Computed values

When a pair made of a substitutional titanium impurity at the zirconium site and a substitutional nitrogen impurity at the oxygen site in m-ZrO₂ (charge +2, spin 1/2, on the O site with 3 Zr at a mean 2.09 Å, about C1 symmetry, nucleus: Zr with 7 O at 2.02 to 2.29 Å, 3.07 Å from the atom with the most spin) is calculated with HSE06 hybrid DFT, the net spin on the atom (in its Voronoi cell) is 0.012 electrons, the net s spin on the atom (in its PAW sphere) is 0.004 electrons, the net p spin on the atom (in its PAW sphere) is 0.002 electrons and the net d spin on the atom (in its PAW sphere) is 0.007 electrons.

We ran HSE06 hybrid DFT on W on Hf's site next to a vacancy of O in monoclinic HfO2 in P21/c (charge +1, spin 1/2, on the O site with 4 Hf at a mean 2.20 Å, about C1 symmetry, nucleus: Hf with 6 O at 2.00 to 2.23 Å, 3.48 Å from the atom with the most spin) and found that its net spin on the atom (in its Voronoi cell) is -0.012 electrons and its net d spin on the atom (in its PAW sphere) is -0.001 electrons.

When a pair made of a substitutional lithium impurity at the zinc site and a substitutional silver impurity at the zinc site in wurtzite ZnO (charge 0, spin 1, about Cs symmetry, nucleus: Ag with 4 O at 2.10 to 2.12 Å, part of the defect and with the most spin) is calculated with r2SCAN on HSE06 geometries, the net spin on the atom (in its Voronoi cell) is 0.534 electrons.

When N on O's site next to Y on La's site in hexagonal La2O3 in P-3m1 (charge 0, spin 1/2, on the O site with 6 La at a mean 2.73 Å, about Cs symmetry, nucleus: La with 6 O at 2.36 to 2.72 Å and 1 N at 2.71 Å, 2.71 Å from the atom with the most spin, mean of 2 alike) is calculated with r2SCAN on HSE06 geometries, the net spin on the atom (in its Voronoi cell) is 0.011 electrons.

When a substitutional technetium impurity at the titanium site in rutile (TiO₂) (charge -2, spin 3/2, about Cs symmetry, nucleus: Tc with 6 O at 1.97 to 2.06 Å, part of the defect and with the most spin) is calculated with DD-PBE0 on HSE06 geometries (remark: this charge is never the stable one), the net spin on the atom (in its Voronoi cell) is 1.646 electrons.

When a pair made of a substitutional fluorine impurity at the oxygen site and a substitutional fluorine impurity at the oxygen site in zircon-type HfSiO₄ (charge +1, spin 1/2, about C2 symmetry, nucleus: Si with 2 O at 1.63 Å and 2 F at 1.79 Å, with the most spin) is calculated with PBEsol on HSE06 geometries (remark: this charge is never the stable one), the net spin on the atom (in its Voronoi cell) is 0.526 electrons.

When a pair made of a substitutional phosphorus impurity at the silicon site and a substitutional magnesium impurity at the silicon site in 4H-SiC in No. 186 (4H polytype, charge 0, spin 1/2, on the quasi-cubic site of Si and the quasi-cubic site of Si, about C1 symmetry, nucleus: Si with 4 C at 1.85 to 1.89 Å, 1.85 Å from the atom with the most spin) is calculated with DD-PBE0 on HSE06 geometries, the net spin on the atom (in its Voronoi cell) is 0.002 electrons.

When a pair made of an indium monovacancy and a substitutional selenium impurity at the phosphorus site in zinc blende InP in No. 216 (charge -1, spin 1/2, about Cs symmetry, nucleus: Se with 3 In at 2.64 to 2.66 Å, part of the defect, 4.17 Å from the atom with the most spin) is calculated with DD-PBE0 on HSE06 geometries, the net spin on the atom (in its Voronoi cell) is 0.005 electrons.

We ran DD-PBE0 on HSE06 geometries on a pair made of a substitutional magnesium impurity at the silicon site and a substitutional hafnium impurity at the silicon site in beta-Si₃N₄ (charge -1, spin 1/2, about Cs symmetry, nucleus: Hf with 5 N at 1.98 to 2.64 Å, part of the defect, 1.98 Å from the atom with the most spin) and found that its net spin on the atom (in its Voronoi cell) is -0.005 electrons.

We ran r2SCAN on HSE06 geometries on niobium on a lattice site in diamond-cubic Ge in No. 227 (at the measured lattice, charge -1, spin 1, about Td symmetry, nucleus: Ge with 4 Ge at 2.44 to 2.45 Å, 4.04 Å from the atom with the most spin, mean of 12 alike) (remark: a mean over unlike nuclei or directions) and found that its net spin on the atom (in its Voronoi cell) is 0.015 electrons.

When a pair made of a substitutional titanium impurity at the indium site and a substitutional carbon impurity at the oxygen site in bixbyite In₂O₃ (charge +2, spin 1/2, on the In site with 6 O at a mean 2.19 Å, about C1 symmetry, nucleus: C with 1 O at 1.37 Å, 1 Ti at 1.99 Å and 2 In at 2.40 to 2.46 Å, part of the defect and with the most spin) is calculated with r2SCAN on HSE06 geometries, the net spin on the atom (in its Voronoi cell) is 0.556 electrons.

We ran PBEsol on HSE06 geometries on a pair made of a substitutional selenium impurity at the arsenic site and a substitutional nitrogen impurity at the arsenic site in zinc blende GaAs (charge 0, spin 1/2, about Cs symmetry, nucleus: Se with 4 Ga at 2.53 to 2.70 Å, part of the defect, 2.7 Å from the atom with the most spin) (remark: this charge is never the stable one; the cell is far too small for this state) and found that its net spin on the atom (in its Voronoi cell) is 0.014 electrons.

When P on Si's site next to P on Si's site in Si2N2O in Cmc21 (charge -1, spin 1/2, about C1 symmetry, nucleus: P with 3 N at 1.53 to 1.69 Å and 1 O at 1.59 Å, part of the defect, 4.84 Å from the atom with the most spin) is calculated with PBEsol on HSE06 geometries (remark: this charge is never the stable one), the net spin on the atom (in its Voronoi cell) is 0.000 electrons.

When Se on Si's site next to interstitial Ni in diamond cubic Si in Fd-3m (charge +1, spin 1/2, about Cs symmetry, nucleus: Si with 3 Si at 2.33 to 2.34 Å and 1 Se at 2.49 Å, with the most spin) is calculated with PBEsol on HSE06 geometries (remark: probably depends on the cell's size), the net spin on the atom (in its Voronoi cell) is 0.105 electrons.

When a pair made of hydrogen in an interstitial position and a substitutional tin impurity at the germanium site in zinc blende Si₀.₅Ge₀.₅ (an ordered alloy, charge 0, spin 1/2, about C3v symmetry, nucleus: Ge with 4 Si at 2.39 to 2.41 Å and 1 H at 2.74 Å, 3.88 Å from the atom with the most spin, mean of 3 alike) is calculated with DD-PBE0 on HSE06 geometries (remark: this charge is never the stable one; sensitive to the k-mesh), the net spin on the atom (in its Voronoi cell) is 0.026 electrons.

When a substitutional platinum impurity at the tin site in cassiterite (SnO₂) (charge +1, spin 1/2, about D2h symmetry, nucleus: Sn with 6 O at 2.06 to 2.11 Å, 3.73 Å from the atom with the most spin, mean of 4 alike) is calculated with PBEsol on HSE06 geometries, the net spin on the atom (in its Voronoi cell) is 0.000 electrons.